Computed values

β-Ga2O3 (C2/m) with substitutional Ce_Ga at a concentration of 3.2×10²¹ cm⁻³ (8.33% of Ga sites), ordered neutral dopants, site CN = 6 (O neighbors), undoped-host lattice (r2SCAN), w/o SOC by TASK on r²SCAN geometries (remark: not checked against measurements; dopant states pin the Fermi level, so the carrier count is an estimate; the valence band edge is ill-defined) -> mean energy of the second-lowest majority-spin Ce f level in the conduction band (above the valence band edge) 5.90 eV, bottom of the second-lowest majority-spin Ce f level in the conduction band (above the valence band edge) 5.55 eV, top of the second-lowest majority-spin Ce f level in the conduction band (above the valence band edge) 6.18 eV, filling of the second-lowest majority-spin Ce f level in the conduction band 0.0 %, share on Ce of the second-lowest majority-spin Ce f level in the conduction band 95 %